Computed values

DFT (r2SCAN) run on tetragonal LaNiAsO (P4/nmm, tetragonal) finished: mean atomic volume = 17.4 Å^3/atom
DFT (r2SCAN) run on monoclinic LiBa24Sb6I29(001) surface (Cm, monoclinic) finished: γ_surf = 0.12 J/m^2